First-principles data

Within r2SCAN+rVV10, CsInBrCl (space group R3m, rhombohedral) is found to have an electron effective mass mn* (density of states) of 0.42 m_0, an effective density of states in the conduction band at 300 K of 6.9e+18 cm^-3, an energy separation between the two lowest conduction bands of 1.53 eV, a mh of 6.8 m_0, a valence-band density-of-states effective mass of 12 m_0 and an effective density of states at the valence band edge at 300 K of 1.1e+21 cm^-3. Y3P2S (space group Immm) was studied in r²SCAN, where its mean Bader basin volume V_Bader of Y equals 15.0 Å^3, its mean Bader basin volume V_Bader of P equals 30.4 Å^3 and its mean Bader basin volume V_Bader of S equals 27.9 Å^3. Within r2SCAN with spin–orbit coupling, RbTlIn2Br8 (space group I-4) is found to have an Eg (r2SCAN+SOC) of 3.21 eV. Y4Bi3 intermetallic (space group I-43d, cubic) was studied in r2SCAN+rVV10, where its saturation magnetic polarisation Js equals 0.17 T and its spin polarisation at the Fermi level equals 31 %. Within r2SCAN+rVV10, rock-salt holmium monotelluride is found to have a bulk modulus of 74 GPa. Within r2SCAN+rVV10, rubidium sodium hafnium telluride (RbNaHfTe3) (space group C2/c, monoclinic) is found to have a volume of 37 Å³/atom. Ba2AlMoO6 (space group I4/mmm) was studied in r2SCAN+U, where its bulk modulus equals 171 GPa. C8H14Cl2Cu2N4S2 (space group P21/c, monoclinic) was studied in r2SCAN+rVV10, where its ΔE_hull equals 187 meV per atom, its cohesive energy Ec equals 4.29 eV/atom and its crystallographic density Dx equals 1.98 g/cm^3. Rb4LaCe3Se8 (space group R-3m) was studied in r2SCAN+rVV10, where its CBM effective mass equals 18.00 m_0. Rb3BrClF (space group P21/m, monoclinic) was studied in r2SCAN+rVV10, where its electron effective mass mn* (density of states) equals 0.42 m_0, its effective density of states in the conduction band at 300 K equals 6.9e+18 cm^-3, its energy separation between the two lowest conduction bands equals 1.13 eV, its mh equals 8.0 m_0, its valence-band density-of-states effective mass equals 7.7 m_0 and its effective density of states at the valence band edge at 300 K equals 5.3e+20 cm^-3. Sn2PTe (space group R-3m) was studied in r2SCAN+rVV10, where its interband part of Im ε(ω) at a photon energy of 3 eV equals 16 and its interband part of Im ε(ω) at a photon energy of 5 eV equals 4.3. Within r²SCAN, barium platinum phosphide (BaPt2P3) (space group P21/c, monoclinic) is found to have a single-crystal elastic constant C46 of 31.0 GPa. La4CuIn12 (space group Im-3m) was studied in r²SCAN, where its average Bader charge of La equals 1.27 e, its average Bader charge of Cu equals -0.33 e and its average Bader charge of In equals -0.40 e. Fe3Co5 intermetallic (space group P4/mmm, tetragonal) was studied in r²SCAN, where its volume-normalised absorption cross-section of a small spherical particle in water over 400–700 nm equals 14 μm²/μm³ and its volume-normalised absorption cross-section of a small spherical particle in water over 700–1350 nm equals 6.3 μm²/μm³. Within r²SCAN, CaPtGa2 intermetallic (space group Cmcm, orthorhombic) is found to have a ρ × λ (worst axis) of 18.5 ×10⁻¹⁶ Ω m². Within r²SCAN, lithium strontium osmium oxide (LiSr3OsO6) (space group R-3c, rhombohedral) is found to have a volume of 14 Å³/atom. LaCoAl11 intermetallic (space group C2/m, monoclinic) was studied in r²SCAN, where its La 5d partial density of states at the Fermi level per eV per La atom equals 0.55, its La 4f partial density of states at the Fermi level per eV per La atom equals 0.17, its Co 3d partial density of states at the Fermi level per eV per Co atom equals 0.80 and its Al 3p partial density of states at the Fermi level per eV per Al atom equals 0.22. lithium nickel nitride (Li5Ni3N3) (space group P-62m, hexagonal) was studied in r²SCAN, where its unscreened free-electron (Drude) plasma energy equals 5.11 eV, its smallest principal Drude plasma energy ħω_p equals 1.23 eV, its lowest volume plasmon energy Ep equals 4.40 eV, its photon-energy span of the clear window above the plasmon equals 0.36 eV, its plasmonic quality factor −ε1/ε2 at 633 nm equals 0.23 and its opaque-surface solar absorptance α_sol equals 54 %. Within r2SCAN shifted to the HSE06 gap, lanthanum chromium tantalum nitride (La2CrTaN5) (space group P21, monoclinic) is found to have a static refractive index n(0) of 3.11, an optical dielectric constant of 9.70, a refractive index at 589 nm of 3.28, a static electronic birefringence of 0.361, a 589 nm birefringence of 0.718 and a direct absorption edge (α = 1 μm⁻¹) of 1.36 eV. RaSrLaBiO6 (space group P-1, triclinic) was studied in r²SCAN, where its calculated energy band gap equals 2.6 eV. Zr3Fe8Ir (space group R3m) was studied in r²SCAN, where its logarithmic volume derivative of the magnetic moment equals 0.94 and its bulk modulus equals 158 GPa. ScAl5 intermetallic (space group Cmmm, orthorhombic) was studied in r²SCAN, where its calculated energy band gap equals 0.0 eV. Tl3CrSb2Te6 (space group C2/m, monoclinic) was studied in r2SCAN+rVV10, where its magnitude of the spin contribution to the chromium magnetic moment in the presence of SOC equals 3.22 μB and its total spin magnetization with SOC equals 3.01 μB per formula unit. Y2Ag2In3 (space group C2/m) was studied in r²SCAN, where its average Bader charge of Y equals 1.61 e, its average Bader charge of Ag equals -1.04 e and its average Bader charge of In equals -0.38 e.